Calculated properties

| compound | symmetry | system | method | remark | result |
|---|---|---|---|---|---|
| Zn2SnO4 | P4122 | interstitial H, with the pure elements as reservoirs | rev-vdW-DF2 with HSE06 band edges | a lower state may be missing; not checked against measurements | formation energy with the Fermi level at midgap -0.74 eV; equilibrium charge state for a mid-gap Fermi level 1 e |
| N vacancy near the interface of Si3N4 on the polar faces of GaN | - | 3.9 Å into the GaN from interface 1, the Ga face, (0001), of GaN against Si3N4 | HSE06 | one site in one model; a metastable level; this method missed its lab check | thermodynamic charge-state transition energy (+3/+2) from the valence band top of GaN 0.51 eV; thermodynamic charge-state transition energy (+2/+1) from the valence band top of GaN 0.42 eV |
| Li atom adsorbed on the surface of a freestanding 1T-HfS2 monolayer | - | - | rev-vdW-DF2 | - | thermodynamically stable charge state with the Fermi level at mid-gap 1 e |
| amorphous InGaZnO4 (cooled at 270 K/ps) | - | O atom (bonded to 1 In and 2 Ga; 3.13 Å from the defect) at an O vacancy (charge +2; the missing O was bonded to 1 In, 1 Ga and 1 Zn; nearest metals Zn at 1.9 Å, In at 2.2 Å, Zn at 2.5 Å, Ga at 3.1 Å and Zn at 3.4 Å) | r²SCAN | not checked against measurements; a learned potential made the glass; includes a lasting rearrangement of the glass; without the cell's charged background, about 0.2 eV higher per unit of positive charge; with the core hole its sign may differ | O 1s XPS binding energy shift (initial-state approximation) referenced to the mean of all O sites in the defect-free film -0.12 eV; initial-state oxygen 1s core-electron binding energy minus that of the same atom without the defect 0.08 eV |
| vacant O site near the boundary between non-crystalline Al2O3 and non-crystalline SiO2 | - | 6.1 Å into the amorphous SiO2 from interface 1, total charge 0, reaction: among the atoms of Si-Si + a free H atom, a step that forms Si-H | r2SCAN+rVV10 | one path at one site in one model; may include a change elsewhere in the stack; not checked against measurements | E_final (ref. neutral site + isolated H atom) -3.54 eV |
| α-cristobalite SiO2(101) with 4.9 single silanols per nm² | - | band of the Si-O stretch of OH bonded to Si (mixed with the bend of OH bonded to Si; motion of the slab's own bonds; 10 modes per cell) at the reacting site before the step O-H* + HfCp2Cl2 → O-Hf(C5H5)2Cl* + HCl, 1.6 nm² cell | PBEsol | - | ⟨d⟩ of the stretching bonds 1.642 Å |
| hydroxylated (-111) face of monoclinic-phase HfO2 with singly coordinated OH at 2.3 nm⁻² and bridging OH at 2.3 nm⁻² | - | band of the bend of OH bonded to two Hf (the highest in wavenumber of 4 such; one mode per cell) at the reacting site after the step O-H* + O-Hf(OH)3* → (O)2Hf(OH)2* + H2O (earlier: HfCl4 binds at O-H and loses Cl as HCl, then H2O replaces the grafted group's Cl with OH, releasing HCl (three times)), 1.3 nm² cell | PBEsol | such values missed their lab check in r2SCAN+rVV10; the product may have lower forms | harmonic vibrational frequency 1135 1/cm |
| gallium nitride (GaN) | - | Zn–Sc complex (Zn_Ga–Sc_Ga), charge 0, spin 1/2, about Cs symmetry, nucleus: Ga with 4 N at 1.93 to 1.96 Å, 1.95 Å from the atom with the most spin, mean of 2 alike | PBEsol on HSE06 geometries | the isotropic part lacks core polarization | ⁶⁹Ga isotropic hyperfine coupling -45.0 MHz; ⁶⁹Ga anisotropic hyperfine parameter b (A∥ = a + 2b) 1.85 MHz |
| (01-12) GaF3 at the fivefold site | - | ligand transfer F* + SiCl4 → Cl* + SiFCl3, which hands Cl to a top Ga atom (originally bonded to 5 F; already with 1 Cl in place of as many F), 2.01 nm² cell | ωB97M-V//r2SCAN+rVV10 | not checked against measurements; other bonds change too; the ligand ends on another atom | reaction energy from the separated reactants to the separated products -0.96 eV; ΔE_des of the gaseous product 0.33 eV |
| orthorhombic antimony selenide | - | O interstitial (O_i) | DD-RSH-CAM | a lower state may be missing; this method missed its lab check | ε(2+/0) − E_v 0.33 eV; E_c − ε(2+/0) 1.04 eV; ε(0/2-) − E_v 0.60 eV; E_c − ε(0/2-) 0.77 eV |
| a-In–Ga–Zn–O with cation ratio In:Ga:Zn = 2:1:2 | - | metal with a share of the trapped electrons at interstitial H (charge -1; with two electrons trapped on metals) | HSE06 ΔSCF on r2SCAN geometries | not checked against measurements; a learned potential made the glass; without the cell's charged background, about 0.2 eV higher per unit of positive charge; most sites may ionize in a larger cell; some sites aren't minima in HSE06; most sites include a lasting rearrangement of the glass; most sites are probably less stable than at charge +1 | ΔE_B(In 3d) relative to the In average in the defect-free film (mean of 34 sites where the atom is In) -0.57 eV; minimum In 3d core-level binding-energy shift over 34 In sites (relative to the In mean in the defect-free film) -1.05 eV; ΔBE(In 3d) relative to the In mean in the defect-free film (max of 34 In sites) 0.01 eV; average In 3d chemical shift for indium bonded to 3 O (8 sites, relative to the mean indium binding energy in the defect-free film) -0.52 eV; average In 3d chemical shift for indium bonded to 4 O (16 sites, relative to the mean indium binding energy in the defect-free film) -0.68 eV; average In 3d chemical shift for indium bonded to 5 O (9 sites, relative to the mean indium binding energy in the defect-free film) -0.41 eV |
| Ar at the Mo(110)/TiN(001) coincidence interface | - | most stable interstitial site, one solute atom per 0.84 nm², matched at 12:10 surface cells, rotated by 26.2°, TiN strained by -1.9% and -4.1% | r²SCAN | not checked against measurements; an idealized interface, with no sites tried inside the TiN | solute binding energy relative to a substitutional site in bulk Mo, negative if bound -1.96 eV |
| the gas-phase oxidative addition CuCp + CH3CH2I → Cu(C2H5)CpI | - | - | transition-state theory with Eckart tunneling on ωB97M-V//ωB97X-D3(BJ) | this method missed its lab check on rates; overstated, as the saddle lies below the reactants; may be far slower at low pressure; backside and radical paths weren't searched | log₁₀[k_∞(100 °C)/(cm³ molec⁻¹ s⁻¹)] -10.9; log₁₀[k_∞(200 °C)/(cm³ molec⁻¹ s⁻¹)] -11.6; log₁₀[k_∞(300 °C)/(cm³ molec⁻¹ s⁻¹)] -12.0; log₁₀[k_∞(400 °C)/(cm³ molec⁻¹ s⁻¹)] -12.2 |
| reaction 8 HfN(s) + Hf(N(CH3)2)4(g) → 3 Hf3N4(s) + 2 C(s) + 6 CH4(g) | - | - | optB88-vdW//rev-vdW-DF2 | this method missed its lab check, putting depositions too far uphill | electronic contribution to the reaction energy -7.22 eV; Δ_rG at 200 °C, p_i = 1 bar for every gas -10.26 eV; Δ_rG at 300 °C, p_i = 1 bar for every gas -10.79 eV; Δ_rG at 400 °C, p_i = 1 bar for every gas -11.31 eV |
| cubic intermetallic ScAl | Pm-3m, no. 221 | Sn replacing Sc (Sn_Sc), rich limits set by the pure elements or spontaneous vacancies, ignoring other compounds | RPBE on r2SCAN geometries | not checked against measurements; may not be converged with the cell's size | solution energy of Sn under Sc-rich conditions, relative to bulk Sn 1.40 eV; solution energy of Sn under Al-rich conditions, relative to bulk Sn 0.54 eV |
| rearranged bare C54-TiSi2(001) carrying 5.1 adsorbed Br per nm² | - | reaction 1/2 Br2(g) → Br(surface), 1.57 nm² cell | rev-vdW-DF2//r2SCAN+rVV10 | not checked against measurements; a rebuilt layer, which a real surface needn't reach | mean differential reaction energy over the range from zero to this coverage -2.39 eV; mean energy of reaction for raising the coverage from 3.8 per nm² to this value -2.46 eV |
| Si dangling bond back-bonded to three C atoms near the SiO2/4H-SiC(1-100) interface | - | 0.2 Å into the 4H-SiC from interface 1, total charge 0, reaction: Si• + H2O → Si-OH + H | HISS + transition-state theory with a kT/h prefactor | one path at one site in one model; not checked against measurements | log10 of the ZPE-corrected forward rate constant in s⁻¹ at 125 °C -2.0; log10 of the ZPE-corrected forward rate constant in s⁻¹ at 400 °C 4.3 |
| O interstitial at the 61.9° Σ17 (1 -5 5)/(-7 -1 1) asymmetric GB of CaF2-type CoSi2 | - | site ranked 70 of 77 from the most stable by a learned potential, 0.99 solute atoms per nm² | RPBE | not checked against measurements; may depend on the cell's size | segregation energy E_seg referenced to the lowest-energy site in bulk CoSi2 (negative = favorable) 0.64 eV |
| amorphous In-Ga-Zn oxide (In:Ga:Zn = 4:1:1) | - | O atom (bonded to 3 In and 1 Ga; 2.61 Å from the defect) at interstitial H (charge +1; as a hydroxyl; nearest metals Zn at 2.4 Å, Zn at 2.5 Å, In at 2.6 Å, Ga at 2.6 Å and Ga at 2.8 Å) | LAK on r2SCAN geometries | such values missed their lab check; a learned potential made the glass | ¹⁷O quadrupole coupling C_Q (eQV_zz/h) -3.15 MHz |
| clean InP(110) slab | - | S atom (bonded to 2 H, and to In of the surface) of intact adsorbed H2S, coverage 0.68 per nm² | HSE06 ΔSCF on r2SCAN+rVV10 geometries | not checked against measurements | XPS chemical shift of S 2p3/2 vs. S bonded to 2 H in H2S(g) -1.77 eV |
| anatase titanium dioxide | I4_1/amd, no. 141 | Y–Al complex (Y_Ti–Al_Ti), in its lowest form at each charge | HSE06 | it may have changed its form; not checked against measurements | formation energy at +2% (001) biaxial strain relative to the unstrained crystal, q = 0 -233 meV |
| a Si dangling bond (backed by three Si) near the interface of SiO2 on Si(001) | - | 0.7 Å into the Si from interface 2, total charge 0, reaction: Si-F + H2O → Si-OH + HF | HSE06 | one path at one site in one model; not checked against measurements | relative energy of the initial configuration (zero: neutral passivated defect alone + gaseous H2O) -0.03 eV; E_TS − [E(neutral passivated site) + E(H2O, gas)] 1.12 eV; energy of the final configuration relative to an isolated uncharged passivated centre and one H2O molecule in vacuum 0.19 eV |
| gas-phase dissociative ionization e⁻ + Zr(allyl)Cl3 → Zr(allyl)Cl2 + Cl⁺ + 2 e⁻ | - | - | CCSD(T)//ωB97X-D3(BJ) | not checked against measurements | E_th (thermochemical, 0 K) 17.32 eV |
| amorphous Ga2O3 | - | Ga atom (bonded to 5 O; 3.85 Å from the defect) at interstitial H (charge -1; as a hydroxyl; nearest metals Ga at 2.4 Å, Ga at 2.5 Å, Ga at 2.6 Å, Ga at 2.6 Å and Ga at 2.9 Å) | r²SCAN | such values missed their lab check; a learned potential made the glass; metals trap two of the electrons; includes a lasting rearrangement of the glass | ⁷¹Ga NMR quadrupolar coupling parameter C_Q -14.8 MHz; η (EFG) 0.86 |